cesium thallium trichloride [#225], +2% uniaxial strain along [110]
functional: DFT-r2SCAN
remark: doubtful
directionally averaged hole effective mass (harmonic mean): 0.604 m_e

Cd3SSe2 [#119]
functional: DFT-PBE
polycrystalline shear modulus in the Voigt-Reuss-Hill approximation: 15.72 GPa
VRH Young's modulus: 42.50 GPa
stiffness matrix element C11: 74.02 GPa
stiffness matrix element C12: 28.23 GPa
stiffness matrix element C13: 41.75 GPa

ScCd2SbO6 [Fm-3m]
functional: DFT-PBEsol
ΔHf: -1.63 eV per atom

ScIn2GaO6 [#146], +2% biaxial strain in the (0001) plane
functional: DFT-PBE
cell volume per atom: 12.4 A^3/atom

TiCrC2 [#166], -1.6% biaxial strain in the (11-20) plane
functional: SevenNet-l3i5 (machine-learned potential)
strain energy per atom: 6.447 meV/atom
half-trace of the in-plane stress tensor (compression negative): -7.122 GPa

MnCoC2O6 [R-3]
functional: DFT (LDA)
remark: not the ground state
volumetric mass density: 4.317 g/cm³
average nearest-neighbor distance: 1.446 Å
cell length a: 4.630 Å
c-axis length: 14.54 Å
avg. NN distance at the Mn site (6 neighbors): 2.106 Å

PtSi4C4Sn [#160]
functional: DFT (LDA)
remark: doubtful: it includes the strain energy of another functional's geometry
ΔHf: -0.13 eV per atom

Sr2HfTiO6 [#87], -0.5% biaxial strain in the (001) plane
functional: SevenNet-l3i5+D3(BJ) (machine-learned potential)
cell volume per atom: 12.7 A^3/atom

Nb5Mn5Si6 [#157], at 4 GPa
functional: DFT-PBE
magnetization M: 0.53 μB/atom

WCu [#129]
functional: MS2
cell volume per atom: 13.7 A^3/atom

WMo2SnTe8, atomically thin sheet, +2.25% uniaxial strain in its plane, at right angles to a shortest lattice vector
functional: rev-vdW-DF2
density of states within about 0.2 eV of the Fermi energy: 0.522 states/eV per atom

BaMn2As2 [I4/mmm], +2% biaxial strain in the (110) plane
functional: DFT-PBEsol
cell volume per atom: 21.5 A^3/atom

Zn2SeTe [#166]
functional: DFT (LDA)
ΔHf: -0.28 eV per atom

Sn4GeSeTe4 [#160]
functional: DFT-PBE
cell volume per atom: 31.2 A^3/atom

TiZr2N3 [P-3m1]
functional: DFT (LDA)
volumetric mass density: 7.002 g/cm³
average nearest-neighbor distance: 2.192 Å
cell length a: 3.127 Å
c-axis length: 7.626 Å
avg. NN distance at the Ti site (6 neighbors): 2.143 Å

CdZnTe2 [#160], -3% biaxial strain in the (0001) plane
functional: DFT-PBEsol
half-trace of the in-plane stress tensor (compression negative): -2.692 GPa

PdNiSn2 [#31]
functional: DFT (LDA)
ΔHf: -0.39 eV per atom

LaNi4Cu [#187], +1% uniaxial strain along [0001]
functional: DFT (LDA)
remark: doubtful
magnetization M: 0.00 μB/atom

CdHgTe2 [#156], -2% uniaxial strain along [11-20]
functional: DFT-PBEsol
computed E_gap: 0.00 eV

lithium aluminum iodide [#115]
functional: PBE0@PBE
computed E_gap: 1.60 eV

Bi3SbSeTe5 [#8]
functional: PET-OMAD-S (machine-learned potential)
cell volume per atom: 32.2 A^3/atom

B1 scandium monoantimonide
functional: AM05
density of states within about 0.2 eV of the Fermi energy: 0.186 states/eV per atom
Fermi-surface average of vF: 6.914 10⁵ m/s

zirconium monosilicide [#194], -0.8% biaxial strain in the (0001) plane
functional: DFT (LDA)
remark: doubtful: the k-mesh, or the interpolation on it, may be too coarse
density of states within about 0.2 eV of the Fermi energy: 0.374 states/eV per atom
Fermi-surface average of vF: 3.941 10⁵ m/s

As2Se3, sheet
functional: DFT-PBEsol
effective mass of electrons: 0.93 m_e

MnHgPI [#156]
functional: DFT-PBE
magnetization M: 0.75 μB/atom

La2PbHfO6 [R-3], +3% biaxial strain in the (0001) plane
functional: DFT-PBE
cell length a: 6.392 Å
c-axis length: 14.68 Å
volumetric mass density: 7.284 g/cm³
average nearest-neighbor distance: 2.233 Å
minimum distance from O to its nearest neighbors: 2.120 Å
maximum first-shell bond length around oxygen: 2.120 Å

MgZnAl4O8 [#216]
functional: rigid-ion Morse (force field)
cell volume per atom: 9.4 A^3/atom

Cd4Zn3Te7 [Imm2]
functional: PET-OMAD-S+D3(BJ) (machine-learned potential)
cell volume per atom: 30.3 A^3/atom

Pb2Si3CGe4 [R3m]
functional: DFT-PBEsol
cell volume per atom: 22.4 A^3/atom

WV2S6, atomically thin sheet, on the lattice of WMo2S6
functional: DFT (LDA)
WF: 6.12 eV

Ni3Al4 [C2/m]
functional: DFT-PBEsol
density of states within about 0.2 eV of the Fermi energy: 0.496 states/eV per atom

NbMoS3Se [#156]
functional: GFN1-xTB (tight binding)
lowest ω_opt(Γ) (< 0 if imaginary): 10.85 cm⁻¹